Simulation summary

* CdPb4S5 (space group I4/m): TM electron band mass 0.22 m0
* LaNbOP (space group P4/nmm), (100) slab, d_slab = 6.0 Å: GGA-PBEsol surface energy per unit area 1.63 J/m²
* lithium fluorosulfonate (space group C2/m), freestanding sheet, 2 monolayers: rVV10 cleavage energy 0.27 J/m²
* Br5PRb2 (space group I4mm), (100) slab, d_slab = 11.6 Å: mBEEF (remark: doubtful: it includes the strain energy of another functional's geometry) surface energy per unit area 0.13 J/m²
* Al2Co2Cu3 (space group R3m): GGA-PBEsol magnetic moment 0.39 Bohr magnetons per atom
* CuPt2 (space group Cmcm), (010) slab, d_slab = 11.5 Å: TM (remark: doubtful: it includes the strain energy of another functional's geometry) surface energy per unit area 2.65 J/m²
* CaGaRhSr (space group R3m): GGA-PBEsol (remark: doubtful) mean magnitude of the group velocity on the Fermi surface 3.914 10⁵ m/s
* AuIr5Zn6 (space group Immm), neutral Ir vacancy defect (Vac_Ir) (site 1 of 3), 24 atoms/cell: r2SCAN+SOC electronic DOS in a window of about ±0.4 eV centered on the Fermi energy 0.522 states/eV per atom